BiLuO4 (P21/c, No. 14) / r2SCAN / nearest-neighbour bond length d(Bi–O): 2.05 Å / nearest-neighbour bond length d(Lu–O): 2.18 Å
ZnBa2N (Pnma, No. 62) / r²SCAN+rVV10 / nearest-neighbour bond length d(Zn–N): 1.92 Å / nearest-neighbour bond length d(Ba–N): 2.69 Å
SrBa2Ge12O27 (C2, No. 5) / r2SCAN / nearest-neighbour bond length d(Ge–O): 1.74 Å / nearest-neighbour bond length d(Sr–O): 2.65 Å / nearest-neighbour bond length d(Ba–O): 2.71 Å
TlBeGaBr4 (P21/m) / r²SCAN+rVV10 / nearest-neighbour bond length d(Be–Br): 2.17 Å / nearest-neighbour bond length d(Ga–Br): 2.97 Å / nearest-neighbour bond length d(Tl–Br): 3.34 Å
C6H7Br2N (P21/c, No. 14) / r²SCAN+rVV10 / nearest-neighbour bond length d(H–N): 1.05 Å / nearest-neighbour bond length d(C–H): 1.08 Å / first-neighbor distance r(C–C): 1.38 Å / nearest-neighbour bond length d(C–Br): 1.99 Å / nearest-neighbour bond length d(H–Br): 2.13 Å
VTiS4 (C2/m, No. 12) / r²SCAN+rVV10 / nearest-neighbour bond length d(V–S): 2.37 Å / nearest-neighbour bond length d(Ti–S): 2.40 Å
Pd2CuO4 (Fd-3m, No. 227) / r2SCAN / nearest-neighbour bond length d(Cu–O): 1.99 Å / nearest-neighbour bond length d(Pd–O): 2.08 Å
Ti5La4Ca2O18 (R-3m, No. 166) / r2SCAN / nearest-neighbour bond length d(Ti–O): 1.85 Å / nearest-neighbour bond length d(La–O): 2.51 Å / nearest-neighbour bond length d(Ca–O): 2.64 Å